{"formula": "InGaZnO4 in the amorphous phase", "case": "In atom (bonded to 5 O at 2.03 to 2.31 Å), defect-free, quenched sample 2", "xc": "r2SCAN with semicore states", "remark": "such values missed their lab check, which had only other elements; a learned potential made the glass", "quadrupole coupling C_Q of ¹¹⁵In [MHz]": -341}
{"formula": "amorphous In-Ga-Zn oxide (In:Ga:Zn = 3:1:2)", "case": "In atom (bonded to 5 O; 2.67 Å from the defect) at interstitial H (charge +1; as a hydroxyl; nearest metals In at 2.6 Å, In at 2.7 Å, In at 2.8 Å, Ga at 2.8 Å and In at 2.9 Å)", "xc": "LAK on r2SCAN geometries", "remark": "such values missed their lab check, which had only other elements; a learned potential made the glass", "quadrupole coupling C_Q of ¹¹⁵In [MHz]": 159}